First-principles data

[r²SCAN] a-In-Ga-O with an In:Ga atomic ratio of 1:5 (remark: a learned potential made the glass): share of linked metal-oxygen polyhedra that share a corner = 84 %, share of linked metal-oxygen polyhedra that share an edge = 16 %, share of linked metal-oxygen polyhedra that share a face = 0 %
[HISS] interstitial molecular H2 in amorphous InGaZnO4 quenched at 3 K/ps, E_F at the CBM, relative to H2 gas (remark: a learned potential made the glass; not checked against measurements): standard deviation over sites beside voids of the formation energy (charge 0, where H2 stays whole) = 0.07 eV
[HSE] corundum (Al2O3), Sb-for-Al substitution (Sb_Al), net magnetization 1 μB (q = -3), 0 μB (q = -4), metastable geometry for q = -4 (remark: one charge is never the lowest (negative U); an unsure charge correction; such barriers missed their lab check, and real ones can be far lower): classical capture barrier from the configuration-coordinate curves (electron capture at charge -3) = 0.30 eV, Marcus capture barrier (electron capture at charge -3) = 0.29 eV
[PBEsol ΔSCF on r2SCAN+rVV10 geometries] pristine (-111) facet of m-HfO2, N atom (bonded to 2 H and N, and to Hf of the surface) of intact adsorbed N2H4, surface coverage 0.76 nm⁻² (remark: its lab check passed, but had no case like this): core-level N 1s binding energy (from the vacuum level of the adsorbate-free surface, calibrated to one measured line) = 407.04 eV
[r²SCAN] In2O3 in the amorphous state, O atom (bonded to 3 In; to 4 In without the defect; 2.45 Å from the defect) at an O vacancy holding one H (charge +1; as H on metal; the missing O was bonded to 3 In; nearest metals In at 1.6 Å, In at 2.2 Å, In at 2.4 Å, In at 3.1 Å and In at 3.8 Å) (remark: such values missed their lab check; a learned potential made the glass; includes a lasting rearrangement of the glass): quadrupole coupling C_Q of ¹⁷O = 4.14 MHz, field-gradient asymmetry η = 0.48
[B3LYP-D4/C-PCM] second transition state in the aqueous cleavage of the Si-N bond of Si(OH)2-NH in the ring Si(OH)2NH(SiH2NH)3 (a cluster model of silicon nitride) by H3PO4, 3 further explicit waters, etchant at 1 mol/L, associative path; at this point: Si-N breaks: Si-N distance (bond to the leaving group) = 2.628 Å, magnitude of the imaginary frequency = 88 cm-1
[a collision-limit estimate on PBE0-D3(BJ) with Lindemann falloff] gas-phase reaction MoOI2 → MoI2 + O (remark: not checked against measurements): log10 of an upper bound on the rate constant in s⁻¹ (300 °C, in 100 Pa of N2) = -41.6
[ωB97M-V/SMD//B3LYP-D4] Al-O bond breaking by H2O2(aq), without O-O scission, in Al2O3 modeled as an Al(OH)F(H2O)-OAl(OH)2(H2O) cluster, 3 extra explicit H2O, [etchant] = 1 M, incoming ligand coordinates to the metal first (remark: this method missed its lab check; includes the metal's uptake of water; the metal may hold too few waters; forms with a further bridge, which can be much lower, were left out): electronic energy of the reactant complex relative to the separated reactants = -81.7 kJ/mol, electronic energy of the first transition state relative to the separated reactants (Al-O forms) = -80.7 kJ/mol, electronic energy of the first intermediate relative to the separated reactants (with the bond whole and a new group other than water on the metal) = -90.5 kJ/mol, electronic energy of the second transition state relative to the separated reactants (3 H transfers) = -56.7 kJ/mol, electronic energy of the second intermediate relative to the separated reactants (with the bond whole and a new group other than water on the metal) = -103.4 kJ/mol, electronic energy of the third transition state relative to the separated reactants (Al-O breaks) = -56.8 kJ/mol
[r²SCAN] amorphous Ga-Zn oxide (Ga:Zn = 5:1), Zn atom (bonded to 4 O; to 5 O without the defect; 2.31 Å from the defect) at an O vacancy holding one H (charge +1; as H on metal; the missing O was bonded to 2 Ga and 2 Zn; nearest metals Ga at 1.9 Å, Zn at 2.0 Å, Zn at 2.3 Å, Ga at 2.4 Å and Ga at 3.2 Å) (remark: not checked against measurements; a learned potential made the glass; without the cell's charged background, about 0.2 eV higher per unit of positive charge; with the core hole its sign may differ): initial-state Zn 1s binding-energy shift (relative to its element's mean in the defect-free film) = -0.09 eV, initial-state Zn 1s binding-energy shift (relative to the same atom without the defect) = -0.04 eV
[HISS] In_Al defect near the interface between amorphous Al2O3 and the amorphous InGaZn4O7 beneath it, within a-Al2O3, 5.3 Å beyond interface 1, first shell of 4 O (remark: one site in one model; shallow levels aren't counted): stable charge across the gap of amorphous InGaZn4O7 = 0.00 e
[r2SCAN+rVV10 on rescaled r2SCAN geometries] TaN (P-6m2), F migration by the interstitial mechanism (remark: not checked against measurements; a lower path may have been missed): migration barrier for diffusion along [001] (without zero-point energy) = 3.80 eV, migration barrier for diffusion along [001] (with zero-point energy from r2SCAN) = 3.76 eV
[PBEsol + non-self-consistent spin-orbit coupling on rescaled r2SCAN geometries] Ta (Im-3m), free-standing 0.46 nm diameter [100] nanowire, 3 atoms per repeat (remark: functionals differ widely on its moments): density of states at the Fermi level = 1.16 states/(eV atom)
[r2SCAN-D4//ωB97X-D3(BJ)] gas-phase electron-impact dissociative ionization e + TiCl(NH2) → Ti(NH2)⁺ + Cl + 2e (remark: not checked against measurements): thermochemical threshold energy at 0 K = 11.49 eV
[rev-vdW-DF2] RhCl(PF3)2* → RhCl(PF3)* + PF3* on Rh(111) precovered with 5.1 H atoms/nm², slab cell with a surface area of 1.57 nm² (remark: this method missed its lab check on clean surfaces' barriers; it may split as it lands): activation barrier from the adsorbed reactant = 0.28 eV
[r2SCAN + harmonic transition-state theory] an O vacancy near the interface of amorphous HfO2 on amorphous InGa3Zn2O8, 0.2 Å into the amorphous HfO2 from interface 1, total charge +1, reaction: H in the O vacancy → the vacancy + H on a nearby anion (remark: one path at one site in one model; only H's modes are counted; no tunnelling; not checked against measurements): kinetic isotope effect on the forward rate, hydrogen over deuterium (at 125 °C) = 1.9, kinetic isotope effect on the forward rate, hydrogen over deuterium (at 400 °C) = 1.6, kinetic isotope effect on the reverse rate, hydrogen over deuterium (at 125 °C) = 5.6, kinetic isotope effect on the reverse rate, hydrogen over deuterium (at 400 °C) = 2.9
[GGA-PBEsol] 8-formula-unit SrTiO3 perovskite supercell with 3 Zr substituted for Ti, single stress-free SQS cell, P1, axes a_pc ≤ b_pc ≤ c_pc (remark: not checked against measurements): lattice constant a = 3.969 Å, lattice constant b = 3.969 Å, lattice constant c = 3.980 Å, volume per formula unit = 62.70 Å³, mean bond angle at the anions that join octahedra = 163.3 degrees, largest deviation of a cell angle from 90° = 0.1 degrees
[r²SCAN] monoclinic HfO2(010) sandwiched between TiN(001) electrodes with an excess of 3.7 O atoms/nm², O atom (bonded to 1 Al at 1.84 Å and 2 Hf at 2.04 to 2.22 Å; bonded to the added Al; 2.0 Å into the monoclinic HfO2(010) from the electrode's outer plane) at Al on Ti's site (in the electrode's outer plane) in a stack (remark: one small model of the interface): Bader charge of O (ground state) = -1.47 e, gain of electrons on the atom with a core hole (in the bands within about 1 eV of the Fermi level) = 0.00
[rev-vdW-DF2] decomposition of surface-bound CH3C(CH)CHC(CH)CH3 to surface-bound CH3C(C)CHC(CH)CH3 and hydrogen adatom on Ru(10-15) (remark: this method missed its lab check): activation barrier from the adsorbed reactant = 0.25 eV
[HSE06 ΔSCF on r2SCAN geometries] HfSiO4 (I41/amd), Y on Hf's site, charge -1, atom: O with 1 Si at 1.60 Å, 1 Hf at 2.17 Å and 1 Y at 2.22 Å, 2.2 Å from the defect (remark: such values missed their lab check): core-level O 1s binding-energy shift (relative to the perfect crystal) = -0.67 eV
[rev-vdW-DF2] SiI4 on the bare CoSi2(111) surface, terminated by a complete Si-Co-Si trilayer, undissociated, 0.91 molecules/nm² (remark: at best metastable, as a reacted form is lower in r2SCAN+rVV10): shortest bond from adsorbate I to surface Co = 2.72 Å
[BEEF-vdW on rescaled rev-vdW-DF2 geometries] one W dopant at a first-layer Nb lattice site of the Nb(110) slab (remark: the same calculation in rev-vdW-DF2 missed its lab check on pure metals): substitution energy (W taken from solid W, Nb returned to solid Nb) = 0.44 eV, segregation energy (from the like site 4.6 Å deep, negative if this site is favored) = 0.54 eV
[r2SCAN+rVV10] polar orthorhombic (Pca21) Hf0.5Zr0.5O2 with Gd on 6.25% of the cation sites and compensating vacancies on 1.56% of the O sites, (111) film at -3% biaxial strain, one quasi-random Hf15Zr15Gd2O63 cell: mean Born effective charge of Gd = 4.06 e, mean Born effective charge of Hf = 5.22 e, mean Born effective charge of Zr = 5.30 e, mean Born effective charge of O = -2.63 e
[harmonic transition-state theory on rev-vdW-DF2] reaction Ir(MeCp)(chd)* → Ir(chd)* + (MeCp)* on Ir(111), chd: 1,3-cyclohexadiene (remark: this method missed its lab check on barriers; the path may rise further; only an estimate, as no saddle converged): log10 of the forward rate constant in s⁻¹ (200 °C) = 9.7, log10 of the forward rate constant in s⁻¹ (300 °C) = 10.1, log10 of the forward rate constant in s⁻¹ (400 °C) = 10.4, log10 of the backward rate constant in s⁻¹ (300 °C, per site at unit coverages) = -15.3, log10 of the reaction probability per collision from the gas (300 °C) = 0.0
[a collision-limit estimate on ωB97M-V//PBE0-D3(BJ)] gas-phase reaction GeMe3 → GeMe2 + Me (remark: not checked against measurements; a structure keeps a stray imaginary mode): log10 of an upper bound on the high-pressure rate constant in s⁻¹ (200 °C) = -4.3, log10 of an upper bound on the high-pressure rate constant in s⁻¹ (300 °C) = -0.5, log10 of an upper bound on the high-pressure rate constant in s⁻¹ (400 °C) = 2.2